Ta4ZnB in P4/mcc, (100) surface by PBEsol -> surface energy 2.60 J/m²
ordered Mg0.75Zn0.25Te in No. 215 by HSE06 -> calculated least direct gap 2.82 eV
AlNO2Zn2(100) surface in No. 36 by DD-RSH-CAM, as a correction to r2SCAN -> ionisation energy by DD-RSH-CAM 7.09 eV, electron affinity by DD-RSH-CAM 2.71 eV
SrZn2 in No. 74 by r2SCAN -> magnetic moment 0.00 μB per atom
Ge2TeS in P21/m by HSE06 -> calculated least direct gap 1.00 eV, calculated band gap with spin-orbit coupling 0.67 eV
InO4V(112) surface in No. 63 by r2SCAN+rVV10 -> surface energy 0.98 J/m²
AgInTe4Zn2(110) surface in No. 121 by r2SCAN+rVV10 -> surface energy 0.41 J/m²
Ti2MoAu in P4/mmm by r2SCAN -> bulk modulus 170 GPa